DFT results

Crystal, Space group, System, Theory, Result
Pt3NiSi4, Pm, biaxially strained by +1% in the (001) plane, PBE, "density of states within about 0.2 eV of the Fermi level 0.273 states/eV per atom; energy relative to the unstrained cell 2.192 meV/atom; mean in-plane stress, positive in tension 2.487 GPa"
ordered Si0.5Ge0.3Sn0.2, R3m, -, PBEsol, density of states within about 0.2 eV of the Fermi level 0.192 states/eV per atom